Computed values

## intermediate species in the vapor-phase ligand exchange of Al(CH3)2Cl with AlH3 producing AlH(CH3)2 and AlH2Cl, singlet, with both the old and the new bonds
PW6B95-D3(BJ)//ωB97X-D3(BJ) results
remark: not checked against measurements
enthalpy at 298 K relative to the separated reactants: -137.5 kJ/mol

## reactant adduct of the vapor-phase abstraction step Ga(C2H5)3 + H → Ga(C2H4)(C2H5)2 + H2, doublet
PBE0-D3(BJ)//ωB97X-D3(BJ) results
remark: not checked against measurements
enthalpy at 298 K relative to the separated reactants: -74.1 kJ/mol

## entrance-channel complex of the gas-phase MoO2Cl2 + AlH(CH3)2 → MoH(O)2Cl + Al(CH3)2Cl exchange reaction, singlet
ωB97M-V//ωB97X-D3(BJ) results
remark: not checked against measurements
enthalpy at 298 K relative to the separated reactants: -76.3 kJ/mol

## the reactant complex of the gas-phase protolysis Al(CH3)2Cl + H2O2 → Al(CH3)2(OOH) + HCl, singlet
PBE0-D3(BJ)//ωB97X-D3(BJ) results
remark: not checked against measurements
enthalpy at 298 K relative to the separated reactants: -82.9 kJ/mol

## the product complex of the gas-phase protolysis RuCp2 + HCOOH → Ru(HCOO)Cp + CpH, singlet
PW6B95-D3(BJ)//ωB97X-D3(BJ) results
remark: not checked against measurements
enthalpy at 298 K relative to the separated reactants: 102.2 kJ/mol

## product complex of the gas-phase ligand exchange NiCp2 + AlCl3 → NiCpCl + AlCpCl2, triplet
r2SCAN-D4//ωB97X-D3(BJ) results
remark: not checked against measurements
enthalpy at 298 K relative to the separated reactants: -52.7 kJ/mol

## intermediate of the gas-phase ligand exchange MoCp(CO)2(NO) + AlH3 → MoH(CO)2(NO) + AlH2Cp, singlet, with both the old and the new bonds
PW6B95-D3(BJ)//ωB97X-D3(BJ) results
remark: not checked against measurements
enthalpy at 298 K relative to the separated reactants: -37.3 kJ/mol

## reactant adduct of the vapor-phase abstraction step ZrF4 + CH3 → ZrF3 + CH3F, doublet
r2SCAN-D4//ωB97X-D3(BJ) results
remark: not checked against measurements
enthalpy at 298 K relative to the separated reactants: -20.2 kJ/mol

## product complex of the gas-phase oxygen transfer RhCl(PF3) + N2O → RhOCl(PF3) + N2, triplet
PBE0-D3(BJ)//ωB97X-D3(BJ) results
remark: not checked against measurements
enthalpy at 298 K relative to the separated reactants: -165.4 kJ/mol

## intermediate of the gas-phase ligand exchange Cu(Me-amd) + AlH3 → CuH + AlH2(Me-amd), singlet, with both the old and the new bonds; Me-amd: N,N'-dimethylacetamidinate
PW6B95-D3(BJ)//ωB97X-D3(BJ) results
remark: not checked against measurements
enthalpy at 298 K relative to the separated reactants: -284.2 kJ/mol

## reaction intermediate of RhCl(CO) + SiH2Cl2 → RhH(SiHCl2)Cl(CO) (oxidative addition, gas phase), triplet, with both the old and the new bonds
PW6B95-D3(BJ)//ωB97X-D3(BJ) results
remark: not checked against measurements
enthalpy at 298 K relative to the separated reactants: -47.9 kJ/mol

## intermediate of the gas-phase ligand exchange MoHCp(CO)3 + AlH3 → MoH2(CO)3 + AlH2Cp, singlet, with both the old and the new bonds
ωB97M-V//ωB97X-D3(BJ) results
remark: not checked against measurements
enthalpy at 298 K relative to the separated reactants: -5.9 kJ/mol

## reactant complex of the gas-phase reaction Hf(CH3)2Cp2 + HOSiH2OSiH2OH → Hf(OSiH2OSiH2OH)(CH3)2Cp + CpH, singlet; second reactant: a molecular model of a pair of neighbouring silanols; surface modeled: silica
PW6B95-D3(BJ)//ωB97X-D3(BJ) results
remark: not checked against measurements
enthalpy at 298 K relative to the separated reactants: -32.1 kJ/mol

## the product complex of the gas-phase ligand exchange Al(C2H5)3 + Al(CH3)3 → Al(C2H5)2(CH3) + Al(C2H5)(CH3)2, singlet
PW6B95-D3(BJ)//ωB97X-D3(BJ) results
remark: not checked against measurements
enthalpy at 298 K relative to the separated reactants: -97.3 kJ/mol

## complex of SiH(CH3)3 with BH2CH3 formed when Si(CH3)4 and BH3 exchange ligands in the gas phase, singlet
ωB97M-V//ωB97X-D3(BJ) results
remark: not checked against measurements
enthalpy at 298 K relative to the separated reactants: -36.7 kJ/mol

## reactant complex of the gas-phase reaction HfCp2Cl2 + cyclo[OSiH2OSiH2] → Hf(OSiH2OSiH2Cl)Cp2Cl, singlet; second reactant: a molecular model of a siloxane ring of two Si; surface modeled: silica
PW6B95-D3(BJ)//ωB97X-D3(BJ) results
remark: not checked against measurements
enthalpy at 298 K relative to the separated reactants: -58.5 kJ/mol

## product complex of the gas-phase abstraction WH2Cp2 + Cl → WHCp2 + HCl, doublet
ωB97M-V//ωB97X-D3(BJ) results
remark: not checked against measurements; strong spin-orbit coupling is left out
enthalpy at 298 K relative to the separated reactants: -161.8 kJ/mol

## reactant adduct of the vapor-phase abstraction step MoCl4 + SiH3 → MoCl3 + SiH3Cl, quartet
ωB97M-V//ωB97X-D3(BJ) results
remark: not checked against measurements
enthalpy at 298 K relative to the separated reactants: -58.8 kJ/mol

## the product complex of the gas-phase abstraction MoF6 + H → MoF5 + HF, doublet
r2SCAN-D4//ωB97X-D3(BJ) results
remark: not checked against measurements
enthalpy at 298 K relative to the separated reactants: -181.7 kJ/mol

## reactant-side complex (MoCl5 + Si(OH)(OSiH3)3 → Mo(OH)Cl4 + SiCl(OSiH3)3, gas phase), doublet; second reactant: a molecular model of a lone silanol; surface modeled: silica
PW6B95-D3(BJ)//ωB97X-D3(BJ) results
remark: not checked against measurements
enthalpy at 298 K relative to the separated reactants: -78.8 kJ/mol

## product complex of the gas-phase ligand exchange Pt(acac)2 + SiH2Cl2 → Pt(acac)Cl + SiH2ClOC(CH3)(CHC(CH3)(O)), singlet; acac: acetylacetonate
ωB97M-V//ωB97X-D3(BJ) results
remark: not checked against measurements
enthalpy at 298 K relative to the separated reactants: -33.9 kJ/mol

## reactant complex of the gas-phase ligand exchange MoO2I2 + SiH3N(CH3)2 → MoO2(N(CH3)2)I + SiH3I, singlet
PW6B95-D3(BJ)//ωB97X-D3(BJ) results
remark: not checked against measurements
enthalpy at 298 K relative to the separated reactants: -46.6 kJ/mol

## the reactant complex of the gas-phase oxidative addition Rh(C2H4)Cp + HI → RhH(C2H4)CpI, singlet
PW6B95-D3(BJ)//ωB97X-D3(BJ) results
remark: not checked against measurements
enthalpy at 298 K relative to the separated reactants: -71.0 kJ/mol

## reactant complex of the gas-phase abstraction Cu(iPr-amd) + OH → Cu(CH3CH(CH3)NC(CH2)NCH(CH3)CH3) + H2O, doublet; iPr-amd: N,N'-diisopropylacetamidinate
ωB97M-V//ωB97X-D3(BJ) results
remark: not checked against measurements
enthalpy at 298 K relative to the separated reactants: -281.1 kJ/mol